{"formula": "trigonal Au3RbPI", "sg": "P3m1", "xc": "GGA-PBEsol", "remark": "doubtful", "shortest distance from I to its first shell of neighbours [Å]": 2.812, "longest distance from I to its first shell of neighbours [Å]": 2.812}
{"formula": "monoclinic InLiBr2I2", "sg": "P2/m", "xc": "PBE+D3(BJ)", "shortest distance from I to its first shell of neighbours [Å]": 2.929, "longest distance from I to its first shell of neighbours [Å]": 2.950}